With PBEsol+DMFT, we obtain for the Ti-Mn-Ir-Ru compound TiMnIrRu (space group P42/mmc, No. 131) a largest lasting moment of a d shell in the paramagnet of 3.530 μB and a largest instantaneous moment of a d shell of 3.709 μB.
With LDA, we obtain for Mo4Ru3Al (space group Pmmm) a density of states within about 0.2 eV of the Fermi level of 1.160 states/eV per atom.